Simulation summary

cubic Ta₃W (Pm3̄n, No. 223) by r2SCAN => ratio of absorption cross-section to particle volume for a small sphere suspended in water at wavelengths of 400 to 700 nm 11 μm²/μm³, ratio of absorption cross-section to particle volume for a small sphere suspended in water at wavelengths of 700 to 1350 nm 3.8 μm²/μm³